Formula; Case; Method; Remark; Core-level Si 2p3/2 binding energy (from the vacuum level of the adsorbate-free surface, calibrated to one measured line) [eV]; Core-level Si 2p3/2 binding-energy shift (relative to the substrate's own line) [eV]
(2×1)-reconstructed Si(100) surface with each dimer atom capped by one Cl; "surface Si atom (bonded to Cl and 2 Si, and to C of the adsorbate; 1.8 Å below the adsorbate-free surface's top heavy atom) beside reacted EtCOOH (inserted into a surface Si-Si bond), at a coverage of 0.85/nm²"; PBEsol ΔSCF on r2SCAN+rVV10 geometries; other products may be lower; 105.84; 0.84